First-principles data

Within r²SCAN on HSE06 geometries, a defect pair of C incorporated on the Si sublattice and a vacant O site in α-quartz SiO₂ (No. 154) (charge +1, spin 1/2, about C1 symmetry, nucleus: O with 2 Si at 1.62 Å, 1.62 Å from the atom with the most spin, the higher in isotropic coupling's size of 2 such) (remark: this charge is never the stable one) is found to have a nuclear quadrupole coupling constant of ¹⁷O of -5.20 MHz and an integrated spin magnetization in the atom's Voronoi volume of 0.060 electrons.

Mg incorporated on the Hf sublattice in m-HfO₂ (charge -1, spin 1/2, about C1 symmetry, nucleus: O with 3 Hf at 2.04 to 2.18 Å, 2.71 Å from the atom with the most spin) was studied in PBEsol on HSE06 geometries (remark: this charge is never the stable one; the sign means little, as η is near 1), where its nuclear quadrupole coupling constant of ¹⁷O equals 1.15 MHz.